Crystal	Symmetry	Method	Result
Be1 S3 Zn2	#156	SevenNet-l3i5 (machine-learned potential)	Hill-averaged shear modulus GH 34.84 GPa; aggregate Young's modulus Y (VRH) 90.93 GPa; elastic constant C11 129.8 GPa; elastic constant C12 54.38 GPa; elastic constant C13 44.85 GPa; elastic constant C33 151.9 GPa
Cd6 S2 Se3 Te1	#157	PET-MAD-S 1.6 (machine-learned potential)	Hill-averaged shear modulus GH 14.37 GPa; aggregate Young's modulus Y (VRH) 39.32 GPa; highest Γ-point phonon frequency of the simulation cell 270.4 1/cm; ΔE_mix vs. P3m1 Cd₂SeTe and P3m1 Cd₂SeS -2.404 meV atom⁻¹; Poisson's ratio from the Hill-averaged bulk and shear moduli 0.368; longitudinal sound speed in the polycrystalline material 3.587 km/s